With r²SCAN, we obtain for BaRh2Ge4S6 in Pbca, orthorhombic an electron effective mass me* along the a direction of 0.47 m0, a c-axis electron effective mass of 0.81 m0 and an electron effective mass along the b axis of 1.1 m0. Calculations on BiGa2Te4 in I4/m with r2SCAN+rVV10 yield an in-plane (ab) electron effective mass of 0.58 m0 and a c-axis electron effective mass of 1.1 m0.